Calculated properties

Within HSE06, a C dopant on an O site in β-gallium oxide [C2/m] (lowest-energy configuration for each charge state) (remark: not checked against measurements) is found to have a lowest of the three principal elastic dipole components, charge +4, Fermi level pinned to the VBM (positive = lattice dilation) of 5.2 eV, a middle principal elastic dipole moment at charge +4, Fermi level at VBM (sign convention: positive expands the crystal) of 11.9 eV and a most positive principal value of the elastic dipole tensor for charge state +4, Fermi level pinned at the VBM (positive for an expansive defect) of 18.8 eV.
A pair made of a N dopant on an O site and an O-site vacancy in C-type yttrium oxide (minimum-energy geometry along the jump path) was studied in PBEsol (remark: a rival form or path lies close; not checked against measurements), where its lowest of the three principal elastic dipole components, charge +1, Fermi level pinned to the VBM (positive = lattice dilation) equals -0.5 eV, its middle principal elastic dipole moment at charge +1, Fermi level at VBM (sign convention: positive expands the crystal) equals 5.3 eV and its most positive principal value of the elastic dipole tensor for charge state +1, Fermi level pinned at the VBM (positive for an expansive defect) equals 6.6 eV.
A Pd dopant on a Mg site in magnesium oxide (lowest-energy configuration for each charge state) was studied in HSE06 (remark: the supercell may bias an open shell's anisotropy; not checked against measurements), where its lowest of the three principal elastic dipole components, charge +1, Fermi level pinned to the VBM (positive = lattice dilation) equals 1.6 eV, its middle principal elastic dipole moment at charge +1, Fermi level at VBM (sign convention: positive expands the crystal) equals 1.6 eV and its most positive principal value of the elastic dipole tensor for charge state +1, Fermi level pinned at the VBM (positive for an expansive defect) equals 7.4 eV.
Within PBEsol, a pair made of a Zn dopant on a La site and a La-site vacancy in hexagonal lanthanum oxide [P-3m1] (minimum-energy geometry along the jump path) (remark: the pair may not be bound; a rival form or path lies close; not checked against measurements) is found to have a lowest of the three principal elastic dipole components, charge -4, Fermi level pinned to the VBM (positive = lattice dilation) of -2.0 eV, a middle principal elastic dipole moment at charge -4, Fermi level at VBM (sign convention: positive expands the crystal) of 1.9 eV and a most positive principal value of the elastic dipole tensor for charge state -4, Fermi level pinned at the VBM (positive for an expansive defect) of 4.6 eV.
Within HSE06, a pair made of a Cl dopant on a C site and H at an interstitial site in 4H-silicon carbide [P6₃mc] (lowest-energy configuration for each charge state) (remark: not checked against measurements) is found to have a lowest of the three principal elastic dipole components, charge +2, Fermi level pinned to the VBM (positive = lattice dilation) of 12.7 eV, a middle principal elastic dipole moment at charge +2, Fermi level at VBM (sign convention: positive expands the crystal) of 21.5 eV and a most positive principal value of the elastic dipole tensor for charge state +2, Fermi level pinned at the VBM (positive for an expansive defect) of 22.8 eV.
F on O's site next to interstitial F in monoclinic HfO2 [P21/c] (in its lowest form at each charge) was studied in r2SCAN (remark: not checked against measurements), where its lowest eigenvalue of the elastic dipole tensor in charge state 0 (positive for lattice expansion) equals -2.1 eV, its P_2 (q = 0), elastic dipole tensor eigenvalue with P_1 ≤ P_2 ≤ P_3 (positive for expansion) equals 2.2 eV and its maximum eigenvalue of the elastic dipole tensor P_ij for q = 0 (positive = expansive) equals 5.5 eV.
A pair made of a Li dopant on a Ga site and F at an interstitial site in gallium nitride (lowest-energy configuration for each charge state) was studied in DD-r2SCAN (remark: not checked against measurements), where its lowest of the three principal elastic dipole components, charge -2, Fermi level pinned to the VBM (positive = lattice dilation) equals 8.9 eV, its middle principal elastic dipole moment at charge -2, Fermi level at VBM (sign convention: positive expands the crystal) equals 11.1 eV and its most positive principal value of the elastic dipole tensor for charge state -2, Fermi level pinned at the VBM (positive for an expansive defect) equals 20.3 eV.
Within HSE06, H at an interstitial site in zircon-type hafnium silicate (minimum-energy geometry along the jump path) (remark: not checked against measurements) is found to have a lowest of the three principal elastic dipole components, charge -1, Fermi level pinned to the VBM (positive = lattice dilation) of -2.8 eV, a middle principal elastic dipole moment at charge -1, Fermi level at VBM (sign convention: positive expands the crystal) of 4.5 eV and a most positive principal value of the elastic dipole tensor for charge state -1, Fermi level pinned at the VBM (positive for an expansive defect) of 13.6 eV.
Within r2SCAN, Mo on Ti's site next to a vacancy of Ti in alpha-Ti [P63/mmc] (in the lowest form on its migration path) (remark: a rival form or path lies close; the same calculation in PBEsol missed its lab check) is found to have a lowest principal value of the force dipole tensor (positive when it dilates the crystal) of -11.3 eV, an intermediate eigenvalue of the elastic dipole tensor (positive for lattice expansion) of -9.2 eV and a maximum eigenvalue of the elastic dipole tensor P_ij (positive = expansive) of 0.6 eV.
Within RPBE, a Zr dopant on an Al site in L12 scandium trialuminide (remark: not checked against measurements) is found to have a lowest principal value of the force dipole tensor (positive when it dilates the crystal) of 6.2 eV, an intermediate eigenvalue of the elastic dipole tensor (positive for lattice expansion) of 6.2 eV and a maximum eigenvalue of the elastic dipole tensor P_ij (positive = expansive) of 9.3 eV.
Within DD-r2SCAN, a pair made of a substitutional Al impurity and a substitutional Al impurity in silicon (lowest-energy configuration for each charge state) is found to have a lowest eigenvalue of the elastic dipole tensor in charge state 0 (positive for lattice expansion) of -1.4 eV, a P_2 (q = 0), elastic dipole tensor eigenvalue with P_1 ≤ P_2 ≤ P_3 (positive for expansion) of 11.8 eV and a maximum eigenvalue of the elastic dipole tensor P_ij for q = 0 (positive = expansive) of 11.8 eV.
A Cr dopant on a Si site in beta-silicon nitride (lowest-energy configuration for each charge state) was studied in HSE06 (remark: the supercell may bias an open shell's anisotropy; not checked against measurements), where its lowest of the three principal elastic dipole components, charge -1, Fermi level pinned to the VBM (positive = lattice dilation) equals 7.3 eV, its middle principal elastic dipole moment at charge -1, Fermi level at VBM (sign convention: positive expands the crystal) equals 10.7 eV and its most positive principal value of the elastic dipole tensor for charge state -1, Fermi level pinned at the VBM (positive for an expansive defect) equals 19.1 eV.
Within r2SCAN, a pair made of a N dopant on an O site and an O-site vacancy in corundum (alumina) (lowest-energy configuration for each charge state) (remark: not checked against measurements) is found to have a lowest of the three principal elastic dipole components, charge +1, Fermi level pinned to the VBM (positive = lattice dilation) of 0.7 eV, a middle principal elastic dipole moment at charge +1, Fermi level at VBM (sign convention: positive expands the crystal) of 6.9 eV and a most positive principal value of the elastic dipole tensor for charge state +1, Fermi level pinned at the VBM (positive for an expansive defect) of 15.2 eV.
Within DD-r2SCAN, a pair made of a F dopant on an O site and F at an interstitial site in IGZO [P2/m] (cation-ordered supercell, global-minimum configuration found per charge state) (remark: not checked against measurements) is found to have a lowest eigenvalue of the elastic dipole tensor in charge state 0 (positive for lattice expansion) of 7.0 eV, a P_2 (q = 0), elastic dipole tensor eigenvalue with P_1 ≤ P_2 ≤ P_3 (positive for expansion) of 14.3 eV and a maximum eigenvalue of the elastic dipole tensor P_ij for q = 0 (positive = expansive) of 18.2 eV.
Within r2SCAN, a vacancy of O next to interstitial H in α-quartz GeO2 [P3121] (in its lowest form at each charge) (remark: not checked against measurements) is found to have a lowest of the three principal elastic dipole components, charge -1, Fermi level pinned to the VBM (positive = lattice dilation) of -7.7 eV, a middle principal elastic dipole moment at charge -1, Fermi level at VBM (sign convention: positive expands the crystal) of -1.2 eV and a most positive principal value of the elastic dipole tensor for charge state -1, Fermi level pinned at the VBM (positive for an expansive defect) of 0.6 eV.
Within DD-r2SCAN, a pair made of a F dopant on an O site and H at an interstitial site in α-quartz silica (lowest-energy configuration for each charge state) (remark: not checked against measurements) is found to have a lowest eigenvalue of the elastic dipole tensor in charge state 0 (positive for lattice expansion) of 2.8 eV, a P_2 (q = 0), elastic dipole tensor eigenvalue with P_1 ≤ P_2 ≤ P_3 (positive for expansion) of 6.3 eV and a maximum eigenvalue of the elastic dipole tensor P_ij for q = 0 (positive = expansive) of 9.2 eV.
A pair made of a C dopant on an O site and an O-site vacancy in c-indium oxide (minimum-energy geometry along the jump path) was studied in PBEsol (remark: depends on the cell's size; a rival form or path lies close; not checked against measurements), where its lowest eigenvalue of the elastic dipole tensor in charge state 0 (positive for lattice expansion) equals 5.5 eV, its P_2 (q = 0), elastic dipole tensor eigenvalue with P_1 ≤ P_2 ≤ P_3 (positive for expansion) equals 8.8 eV and its maximum eigenvalue of the elastic dipole tensor P_ij for q = 0 (positive = expansive) equals 10.4 eV.
Within PBEsol, Cu on Be's site next to a vacancy of Be in wurtzite BeO [P63mc] (in the lowest form on its migration path) (remark: a rival form or path lies close; the supercell may bias an open shell's anisotropy; not checked against measurements) is found to have a lowest of the three principal elastic dipole components, charge -2, Fermi level pinned to the VBM (positive = lattice dilation) of 5.8 eV, a middle principal elastic dipole moment at charge -2, Fermi level at VBM (sign convention: positive expands the crystal) of 21.7 eV and a most positive principal value of the elastic dipole tensor for charge state -2, Fermi level pinned at the VBM (positive for an expansive defect) of 23.1 eV.
A vacancy of Ge next to a vacancy of Si in zinc-blende SiGe [F-43m] (an ordered alloy, in its lowest form at each charge) was studied in DD-r2SCAN (remark: the spin is unsure; not checked against measurements), where its lowest of the three principal elastic dipole components, charge -2, Fermi level pinned to the VBM (positive = lattice dilation) equals -16.1 eV, its middle principal elastic dipole moment at charge -2, Fermi level at VBM (sign convention: positive expands the crystal) equals -16.1 eV and its most positive principal value of the elastic dipole tensor for charge state -2, Fermi level pinned at the VBM (positive for an expansive defect) equals -9.5 eV.
Within RPBE, the In–vacancy pair in aluminum (minimum-energy geometry along the jump path) (remark: the same calculation in PBEsol missed its lab check) is found to have a lowest principal value of the force dipole tensor (positive when it dilates the crystal) of 1.2 eV, an intermediate eigenvalue of the elastic dipole tensor (positive for lattice expansion) of 3.2 eV and a maximum eigenvalue of the elastic dipole tensor P_ij (positive = expansive) of 3.4 eV.
Within DD-r2SCAN, Be on C's site in C [Fd-3m] (in its lowest form at each charge) is found to have a lowest of the three principal elastic dipole components, charge -1, Fermi level pinned to the VBM (positive = lattice dilation) of 7.0 eV, a middle principal elastic dipole moment at charge -1, Fermi level at VBM (sign convention: positive expands the crystal) of 14.8 eV and a most positive principal value of the elastic dipole tensor for charge state -1, Fermi level pinned at the VBM (positive for an expansive defect) of 14.8 eV.
Within r2SCAN, F at an interstitial site in sinoite (disilicon dinitride oxide) (minimum-energy geometry along the jump path) (remark: not checked against measurements) is found to have a lowest of the three principal elastic dipole components, charge -1, Fermi level pinned to the VBM (positive = lattice dilation) of 3.1 eV, a middle principal elastic dipole moment at charge -1, Fermi level at VBM (sign convention: positive expands the crystal) of 4.9 eV and a most positive principal value of the elastic dipole tensor for charge state -1, Fermi level pinned at the VBM (positive for an expansive defect) of 12.4 eV.
N on O's site next to a vacancy of O in HfZrO4 [Pc] (an ordered alloy, in its lowest form at each charge) was studied in HSE06 (remark: the supercell may bias an open shell's anisotropy; not checked against measurements), where its lowest eigenvalue of the elastic dipole tensor in charge state 0 (positive for lattice expansion) equals -3.7 eV, its P_2 (q = 0), elastic dipole tensor eigenvalue with P_1 ≤ P_2 ≤ P_3 (positive for expansion) equals 0.9 eV and its maximum eigenvalue of the elastic dipole tensor P_ij for q = 0 (positive = expansive) equals 4.1 eV.
A Zn dopant on a Sn site in rutile tin dioxide (lowest-energy configuration for each charge state) was studied in DD-r2SCAN (remark: the supercell may bias an open shell's anisotropy; not checked against measurements), where its lowest of the three principal elastic dipole components, charge -1, Fermi level pinned to the VBM (positive = lattice dilation) equals 1.3 eV, its middle principal elastic dipole moment at charge -1, Fermi level at VBM (sign convention: positive expands the crystal) equals 1.8 eV and its most positive principal value of the elastic dipole tensor for charge state -1, Fermi level pinned at the VBM (positive for an expansive defect) equals 7.4 eV.
Within DD-r2SCAN, a pair made of a F dopant on an O site and a Zn-site vacancy in zinc oxide (lowest-energy configuration for each charge state) (remark: not checked against measurements) is found to have a lowest of the three principal elastic dipole components, charge -1, Fermi level pinned to the VBM (positive = lattice dilation) of 2.0 eV, a middle principal elastic dipole moment at charge -1, Fermi level at VBM (sign convention: positive expands the crystal) of 2.7 eV and a most positive principal value of the elastic dipole tensor for charge state -1, Fermi level pinned at the VBM (positive for an expansive defect) of 3.6 eV.
Within DD-r2SCAN, Zr on Sc's site in cubic Sc2O3 [Ia-3] (in its lowest form at each charge) (remark: not checked against measurements) is found to have a lowest of the three principal elastic dipole components, charge -1, Fermi level pinned to the VBM (positive = lattice dilation) of 5.1 eV, a middle principal elastic dipole moment at charge -1, Fermi level at VBM (sign convention: positive expands the crystal) of 7.5 eV and a most positive principal value of the elastic dipole tensor for charge state -1, Fermi level pinned at the VBM (positive for an expansive defect) of 9.7 eV.
A Ge dopant on an Al site in aluminum nitride (lowest-energy configuration for each charge state) was studied in r2SCAN (remark: not checked against measurements), where its lowest of the three principal elastic dipole components, charge +1, Fermi level pinned to the VBM (positive = lattice dilation) equals -2.8 eV, its middle principal elastic dipole moment at charge +1, Fermi level at VBM (sign convention: positive expands the crystal) equals -2.8 eV and its most positive principal value of the elastic dipole tensor for charge state +1, Fermi level pinned at the VBM (positive for an expansive defect) equals 7.5 eV.
Within PBEsol, a substitutional Hf impurity in hcp cobalt [P6₃/mmc] (remark: the same calculation in RPBE missed its lab check) is found to have a lowest principal value of the force dipole tensor (positive when it dilates the crystal) of 12.1 eV, an intermediate eigenvalue of the elastic dipole tensor (positive for lattice expansion) of 12.1 eV and a maximum eigenvalue of the elastic dipole tensor P_ij (positive = expansive) of 13.8 eV.
An As dopant on a Si site in MnP-type nickel monosilicide was studied in r2SCAN (remark: not checked against measurements), where its lowest principal value of the force dipole tensor (positive when it dilates the crystal) equals 3.6 eV, its intermediate eigenvalue of the elastic dipole tensor (positive for lattice expansion) equals 4.6 eV and its maximum eigenvalue of the elastic dipole tensor P_ij (positive = expansive) equals 4.9 eV.
Within RPBE, a Hf dopant on a Co site in B20 cobalt monosilicide [P2₁3] (remark: not checked against measurements) is found to have a lowest principal value of the force dipole tensor (positive when it dilates the crystal) of 20.0 eV, an intermediate eigenvalue of the elastic dipole tensor (positive for lattice expansion) of 20.0 eV and a maximum eigenvalue of the elastic dipole tensor P_ij (positive = expansive) of 26.3 eV.
A pair made of H at an interstitial site and H at an interstitial site in zinc telluride (lowest-energy configuration for each charge state) was studied in r2SCAN (remark: not checked against measurements), where its lowest eigenvalue of the elastic dipole tensor in charge state 0 (positive for lattice expansion) equals 1.8 eV, its P_2 (q = 0), elastic dipole tensor eigenvalue with P_1 ≤ P_2 ≤ P_3 (positive for expansion) equals 2.1 eV and its maximum eigenvalue of the elastic dipole tensor P_ij for q = 0 (positive = expansive) equals 2.1 eV.
Within HSE06, a pair made of a N dopant on an O site and an O-site vacancy in monoclinic zirconia (minimum-energy geometry along the jump path) (remark: a rival form or path lies close; not checked against measurements) is found to have a lowest of the three principal elastic dipole components, charge +1, Fermi level pinned to the VBM (positive = lattice dilation) of -3.3 eV, a middle principal elastic dipole moment at charge +1, Fermi level at VBM (sign convention: positive expands the crystal) of 2.3 eV and a most positive principal value of the elastic dipole tensor for charge state +1, Fermi level pinned at the VBM (positive for an expansive defect) of 3.1 eV.